First-principles data

compound & space group & system & method & remark & isotropic ³¹P hyperfine coupling a [MHz] & axial ³¹P hyperfine coupling b (A∥ = a + 2b) [MHz] \\
\hline
zinc-blende InP & F-43m & In on P's site, charge +1, spin 3/2, about Td symmetry, nucleus: P with 4 In at 2.55 to 2.56 Å, 8.38 Å from the atom with the most spin, mean of 12 alike & PBEsol on HSE06 geometries & the isotropic part lacks core polarization; in a test radical the isotropic part was over 25% off the all-electron value & 7.94 & 1.99 \\
zinc-blende GaP & F-43m & Cd on Ga's site next to Cd on Ga's site, charge -1, spin 1/2, about C2v symmetry, nucleus: P with 4 Ga at 2.35 to 2.36 Å, 6.61 Å from the atom with the most spin, mean of 4 alike & DD-PBE0 on HSE06 geometries & the isotropic part lacks core polarization & 6.34 & 5.89 \\
3C-silicon carbide & F-43m & P–vacancy complex (PSi–VC), 3C polytype, charge +2, spin 1/2, about C3v symmetry, nucleus: P with 3 C at 1.82 Å, part of the defect and with the most spin & PBEsol on HSE06 geometries & the isotropic part lacks core polarization; in a test radical the isotropic part was over 25% off the all-electron value & 904 & 121 \\
Si2N2O & Cmc21 & P on Si's site next to P on Si's site, charge -1, spin 1/2, about C1 symmetry, nucleus: P with 3 N at 1.53 to 1.69 Å and 1 O at 1.59 Å, part of the defect, 4.84 Å from the atom with the most spin & HSE06 & this charge is never the stable one; the isotropic part lacks core polarization & -0.28 & 0.24 \\
zircon-type hafnium silicate & - & P–P complex (PSi–PSi), charge +1, spin 1/2, about C1 symmetry, nucleus: P with 4 O at 1.54 Å, part of the defect, 3.47 Å from the atom with the most spin & DD-PBE0 on HSE06 geometries & this charge is never the stable one; the isotropic part lacks core polarization & -1.14 & 0.73 \\
wurtzite gallium nitride & P6_3mc & Mn–P complex (MnGa–PN), charge 0, spin 2, about C3v symmetry, nucleus: P with 1 Mn at 2.24 Å and 3 Ga at 2.24 Å, part of the defect, 2.24 Å from the atom with the most spin & HSE06 & the isotropic part lacks core polarization & -65.9 & -18.7 \\